When BaPd4In6 [P-6m2] is calculated with r2SCAN, the mean Bader basin volume (Ba) is 26.5 Å³, the mean Bader basin volume (Pd) is 21.6 Å³ and the mean Bader basin volume (In) is 20.9 Å³.